Computed values

Calculations on Si DB with Si_2O backbonding near the HfO2/Si(001) interface (0.6 Å into the Si from interface 2, the lower (001) face of Si against HfO2, total charge 0, reaction: Si-H → bare Si + H in a nearby bond) with HISS (remark: one path at one site in one model; the same calculation in HSE06 missed its lab check) yield a forward activation energy of 2.93 eV, a reverse reaction barrier of 0.61 eV and a reaction energy of 2.32 eV.

With r2SCAN ΔSCF on r2SCAN+rVV10 geometries, we obtain for an Al atom (bonded to 2 C and Cl, and to F of the surface) of intact adsorbed AlMe2Cl on amorphous Al2O3 with 7.2 F per nm² (coverage 0.90 per nm²) (remark: not checked against measurements; one small patch, and a learned potential made the glass; the surface is metastable, as it has a lower form; a bond of the surface opens) a shift in Al 2p3/2 binding energy from that of Al bonded to 2 C and Cl in gas-phase dimethylaluminum chloride (DMAC) of -0.37 eV, an initial-state part of the Al 2p3/2 shift (relative to Al bonded to 2 C and Cl in gaseous AlMe2Cl) of 0.38 eV and a final-state (screening) part of the Al 2p3/2 shift (relative to Al bonded to 2 C and Cl in gaseous AlMe2Cl) of -0.75 eV.

With r2SCAN+rVV10, we obtain for a Pca2_1 Hf0.5Zr0.5O2 (010) slab in vacuum (6 cation layers) (polar c axis, alternating Hf/Zr planes, 2 × (O → NH) per 27 Å² surface cell on each side) (remark: not checked against measurements; sensitive to the arrangement of H; the k-mesh can miss a band edge) a VBM depth below the mean vacuum level of the two faces of 5.64 eV, an electron affinity referenced to the mean vacuum level of the two surfaces of 1.93 eV and a calculated Eg (counting any surface states) of 3.71 eV.

Calculations on an O atom (neighbours Ga at 1.86 Å (which has 4 O), In at 2.12 Å (4 O), In at 2.44 Å (6 O), In at 2.49 Å (6 O); 2.95 Å from the defect) at an O vacancy (charge +1; the missing O was bonded to 3 In and 1 Ga; nearest metals Ga at 1.5 Å, In at 1.9 Å, In at 2.3 Å, In at 2.9 Å and Ga at 3.7 Å) in amorphous In-Ga-Zn oxide (In:Ga:Zn = 3:2:1) with LAK on r2SCAN geometries (remark: a learned potential made the glass; this form is never the stable one in HSE06) yield a spin-up minus spin-down s-electron count in the atomic PAW sphere of 0.005 electrons and a p-projected spin density integrated over the atomic PAW sphere of 0.081 electrons.

Calculations on BHOC(CF3)(CHC(CF3)(O))(a) → BOC(CF3)(CHC(CF3)(O))(a) + H(a) on rhodium(111) with optB88-vdW//rev-vdW-DF2 (remark: the same calculation in rev-vdW-DF2 missed its lab check) yield an activation energy (Ea) relative to the adsorbed reactant state of 0.03 eV.

Calculations on an isolated pair of neutral S and La atoms (lowest electronic state found, classical scattering by the repulsive part of the potential, by centre-of-mass energy) with scalar-relativistic Hartree-Fock (remark: not checked against measurements) yield a σm at 100 eV of 4.80 Å², a σm at 300 eV of 2.84 Å², a σm at 1000 eV of 1.37 Å² and a σm at 3000 eV of 0.660 Å².

Calculations on the reaction O-H* + Ru(EtCp)2 → O-Ru(EtCp)* + EtCpH (Ru(EtCp)2 = bis(ethylcyclopentadienyl)ruthenium) on methylated a-SiO2 representing SiOCH, with surface densities of 2.8 nm⁻² for Si-CH3 and 1.4 nm⁻² for OH (at a gas pressure of 10 Pa, in a 1.45 nm² simulation cell) with transition-state theory on HSE06-D3(BJ)//r2SCAN+rVV10 (remark: r2SCAN+rVV10 missed its lab check on sticking probabilities; a higher saddle may lie on the way; one patch of a glass that a learned potential made; the product can fall back, so it assumes a further step that takes 1 s; the slab may have a lower form) yield a base-10 logarithm of the per-site net rate in s⁻¹ at 150 °C, assuming no competing reactions of -18.7, a base-10 logarithm of the per-site net rate in s⁻¹ at 250 °C, assuming no competing reactions of -14.3, a base-10 logarithm of the per-site net rate in s⁻¹ at 350 °C, assuming no competing reactions of -11.4 and a base-10 logarithm of the per-site net rate in s⁻¹ at 450 °C, assuming no competing reactions of -9.6.

With PBEsol on rescaled r2SCAN geometries, we obtain for mode I cleavage on (111) in niobium monocarbide [Fm-3m] (interlayer spacing 1.29 Å at the cut, C termination on one face and Nb on the other) (remark: not checked against measurements) a relaxed cleavage energy (sum over both faces, 1×1 cell) of 8.94 J/m^2, a sum of the unrelaxed surface energies of the two cleavage faces (γ1 + γ2) of 10.07 J/m^2 and an ideal cleavage strength (rigid separation, estimated at the opening where the r2SCAN stress peaks) of 67.2 GPa.

Calculations on Zn(iPr)2 adsorbed on bare Cu(111) (coverage 0.67 per nm², intact) with vdW-DF2 (remark: at best metastable, as a reacted form is lower in r2SCAN+rVV10) yield a d_min(Zn_ads-Cu_surf) of 2.69 angstrom.

Calculations on As-site O in the core of the 30° As-core Shockley partial in gallium arsenide [F-43m] (Burgers vector 1/6⟨112⟩, line along ⟨110⟩, glide plane (111), core structure: glide set, with its core atoms paired along the line, one defect per 16.0 Å of line) with r²SCAN yield a distance between oxygen and its closest atom in the bulk, charge +1 of 2.01 angstrom and a Löwdin charge of O in the bulk, charge state +1 of -0.67 e.

With r²SCAN, we obtain for an O atom (bonded to 2 In, 1 Ga and 1 Zn; 2.87 Å from the defect) at an O vacancy (charge +2; the missing O was bonded to 1 In, 1 Ga and 1 Zn; nearest metals Ga at 2.1 Å, In at 2.5 Å, Zn at 2.5 Å, In at 3.3 Å and Ga at 3.4 Å) in low-density a-InGaZnO4 (ρ = 4.75 g/cm³) (remark: not checked against measurements; a learned potential made the glass; without the cell's charged background, about 0.2 eV higher per unit of positive charge; with the core hole its sign may differ) an initial-state O 1s core-level binding energy shift relative to the O average in the defect-free film of 0.33 eV and an initial-state ΔBE(O 1s) vs. the same atom without the defect of 0.14 eV.

Calculations on Cl atom loss from gaseous WCl5 to form WCl4 with B2GP-PLYP-D3(BJ)//ωB97X-D3(BJ) (remark: not checked against measurements) yield a bond dissociation energy at 0 K of 2.87 eV.